BaVSi2O7 (I4/m): theory against experiment

Curie-Weiss temperature
- calculated, r²SCAN+U: -5.9 K
- expt.: -9.2 K (tetragonal, high-temperature fit with temperature-independent term, measured at 0.1 T, magnetic susceptibility)